First-principles data

| Formula | Symmetry | Case | Method | Remark | Result |
|---|---|---|---|---|---|
| Pt3 S4 Se4 Sn1 | Cm, No. 8 | ultrathin sheet, layer count 1 | rVV10 | - | average nearest-neighbor distance 2.486 Å; geometric thickness (center to center of the outermost atoms) 3.036 Å; unit-cell parameter a 3.714 Å; unit-cell parameter b 12.80 Å |
| Cu5 In1 | Cmmm, No. 65 | - | vdW-DF-C09 | doubtful: it includes the strain energy of another functional's geometry | formation energy per atom 0.1 eV per atom |